O at the Σ3 (111)[1-10] symmetric tilt grain boundary in fcc Cu, most stable interstitial site, one solute atom per 0.66 nm²
functional: r²SCAN
remark: this method missed its lab check
segregation energy relative to an interstitial site in bulk Cu (negative = favorable segregation): -0.09 eV